{"formula": "C18H12CuN6S4", "sg": "No. 2", "xc": "r2SCAN+rVV10 shifted to the HSE06 gap", "calculated onset above band gap [eV]": 0.10, "onset of direct absorption at 10 per μm [eV]": 2.81, "direct absorption at 589 nm [per μm]": 3.5, "efficiency of an ideal solar cell 0.5 μm thick by direct absorption [%]": 10.5}
{"formula": "Nb3SeI4Br3", "sg": "No. 156", "xc": "r2SCAN+rVV10 shifted to the HSE06 gap", "calculated onset above band gap [eV]": 0.00, "onset of direct absorption at 10 per μm [eV]": 1.71, "direct absorption at 589 nm [per μm]": 13, "efficiency of an ideal solar cell 0.5 μm thick by direct absorption [%]": 32.1}
{"formula": "VC10N2H8F3", "sg": "I222", "xc": "r2SCAN+rVV10 shifted to the HSE06 gap", "calculated onset above band gap [eV]": 0.01, "onset of direct absorption at 10 per μm [eV]": 3.24, "direct absorption at 589 nm [per μm]": 0.00, "efficiency of an ideal solar cell 0.5 μm thick by direct absorption [%]": 6.2}
{"formula": "Na3Ni2RuO6", "sg": "No. 12", "xc": "r2SCAN+U shifted to the HSE06 gap", "calculated onset above band gap [eV]": 0.29, "onset of direct absorption at 10 per μm [eV]": 2.24, "direct absorption at 589 nm [per μm]": 0.00, "efficiency of an ideal solar cell 0.5 μm thick by direct absorption [%]": 16.5}
{"formula": "Na3TmSc2Se6", "sg": "C2/m", "xc": "r2SCAN shifted to the HSE06 gap", "remark": "4f levels left out", "calculated onset above band gap [eV]": 0.75, "onset of direct absorption at 10 per μm [eV]": 3.22, "direct absorption at 589 nm [per μm]": 0.00, "efficiency of an ideal solar cell 0.5 μm thick by direct absorption [%]": 2.5}
{"formula": "SrCu2S2", "sg": "No. 70", "xc": "r2SCAN shifted to the HSE06 gap", "calculated onset above band gap [eV]": 0.22, "onset of direct absorption at 10 per μm [eV]": 3.03, "direct absorption at 589 nm [per μm]": 0.89, "efficiency of an ideal solar cell 0.5 μm thick by direct absorption [%]": 19.2}
{"formula": "CsScP2Se3S4", "sg": "No. 5", "xc": "r2SCAN+rVV10 shifted to the HSE06 gap", "calculated onset above band gap [eV]": 0.10, "onset of direct absorption at 10 per μm [eV]": 3.36, "direct absorption at 589 nm [per μm]": 0.00, "efficiency of an ideal solar cell 0.5 μm thick by direct absorption [%]": 6.9}
{"formula": "Tl2HgBr8", "sg": "No. 12", "xc": "r2SCAN+rVV10 shifted to the HSE06 gap", "calculated onset above band gap [eV]": 0.15, "onset of direct absorption at 10 per μm [eV]": 3.05, "direct absorption at 589 nm [per μm]": 0.00, "efficiency of an ideal solar cell 0.5 μm thick by direct absorption [%]": 14.6}
{"formula": "Na3Rh2PuS6", "sg": "No. 12", "xc": "r2SCAN shifted to the HSE06 gap", "calculated onset above band gap [eV]": 0.12, "onset of direct absorption at 10 per μm [eV]": 1.84, "direct absorption at 589 nm [per μm]": 20, "efficiency of an ideal solar cell 0.5 μm thick by direct absorption [%]": 25.5}
{"formula": "CaPaTaS6", "sg": "No. 163", "xc": "r2SCAN+rVV10 shifted to the HSE06 gap", "calculated onset above band gap [eV]": 0.06, "onset of direct absorption at 10 per μm [eV]": 2.43, "direct absorption at 589 nm [per μm]": 0.00, "efficiency of an ideal solar cell 0.5 μm thick by direct absorption [%]": 14.4}
{"formula": "LiPaSeS2", "sg": "P21/m", "xc": "r2SCAN shifted to the HSE06 gap", "calculated onset above band gap [eV]": 0.22, "onset of direct absorption at 10 per μm [eV]": 2.05, "direct absorption at 589 nm [per μm]": 15, "efficiency of an ideal solar cell 0.5 μm thick by direct absorption [%]": 26.4}
{"formula": "Cd4BeTe5", "sg": "No. 82", "xc": "r2SCAN+rVV10 shifted to the HSE06 gap", "calculated onset above band gap [eV]": 0.04, "onset of direct absorption at 10 per μm [eV]": 3.06, "direct absorption at 589 nm [per μm]": 2.1, "efficiency of an ideal solar cell 0.5 μm thick by direct absorption [%]": 21.4}
{"formula": "Sr3Ca5Te8", "sg": "No. 166", "xc": "r2SCAN+rVV10 shifted to the HSE06 gap", "calculated onset above band gap [eV]": 0.96, "onset of direct absorption at 10 per μm [eV]": 3.39, "direct absorption at 589 nm [per μm]": 0.00, "efficiency of an ideal solar cell 0.5 μm thick by direct absorption [%]": 1.7}
{"formula": "Ca3HfZr2N6", "sg": "No. 12", "xc": "r2SCAN shifted to the HSE06 gap", "calculated onset above band gap [eV]": 0.71, "onset of direct absorption at 10 per μm [eV]": 2.26, "direct absorption at 589 nm [per μm]": 0.52, "efficiency of an ideal solar cell 0.5 μm thick by direct absorption [%]": 12.4}
{"formula": "Ba2GeSb4S10", "sg": "No. 135", "xc": "r2SCAN+rVV10 shifted to the HSE06 gap", "calculated onset above band gap [eV]": 0.58, "onset of direct absorption at 10 per μm [eV]": 3.16, "direct absorption at 589 nm [per μm]": 0.00, "efficiency of an ideal solar cell 0.5 μm thick by direct absorption [%]": 10.4}
{"formula": "TiOF2", "sg": "No. 123", "xc": "r2SCAN shifted to the HSE06 gap", "calculated onset above band gap [eV]": 0.19, "onset of direct absorption at 10 per μm [eV]": 4.06, "direct absorption at 589 nm [per μm]": 0.00, "efficiency of an ideal solar cell 0.5 μm thick by direct absorption [%]": 0.0}